Y4CS3 (I4/mmm, #139), substitutional I on the S site (I_{S}) (site 1 of 2), 1 of 12 replaced by DFT-r2SCAN => substitution energy 3.7 eV